formula  symmetry  case  method  N↑ − N↓ in the atom's Voronoi cell [electrons]
monoclinic HfO2  P21/c  Sc on Hf's site next to Ta on Hf's site, charge +1, spin 1/2, about C1 symmetry, nucleus: Ta with 7 O at 1.94 to 2.23 Å, part of the defect, 5.35 Å from the atom with the most spin  r2SCAN on HSE06 geometries  0.000